Calculated properties

PBE0 run on YLuAl2O6 (space group P-3m1), at 20 GPa finished: computed energy band gap = 6.81 eV
DFT-PBE run on iron orthosilicate (space group No. 121), lattice parameters set to Cu₂SiO₄ values finished: computed energy band gap = 0.00 eV
DFT-PBE run on Ru₃Pd₂Ge₂Si₃ (space group No. 65) finished: computed energy band gap = 0.00 eV
DFT-PBE run on CoNi₂Si₆ (space group No. 71), biaxially strained by -0.5% in the (001) plane finished: computed energy band gap = 0.00 eV
GFN1-xTB (tight binding) run on tungsten disulfide, 2D sheet, both in-plane lattice constants changed by +2% finished: computed energy band gap = 1.68 eV
DFT-r2SCAN run on Ta3Nb2C5 (space group R-3m), -1% biaxial strain in the (0001) plane finished: computed energy band gap = 0.00 eV
SCAN run on ordered Sn₀.₅Si₀.₅O₂ (space group No. 4) finished: computed energy band gap = 3.03 eV
DFT-PBE run on ordered NbSe₁.₅S₀.₅, 2D sheet, both in-plane lattice constants changed by +0.75% finished: computed energy band gap = 0.00 eV
GW (G0W0@PBE) run on rock-salt sodium chloride finished: computed energy band gap = 8.12 eV; vs measured: band gap 8.6 eV (298 K)
HSE06@PBE run on Al4Se3S (space group P3m1), on the lattice of Ga4Se3S finished: computed energy band gap = 1.65 eV
DFT-PBE run on Y₂PTe₂S (space group No. 164) finished: computed energy band gap = 0.00 eV
DFT-HSE06 run on PbGe₃Se₄ (space group No. 8), biaxially strained by -2% in the (010) plane finished: computed energy band gap = 0.31 eV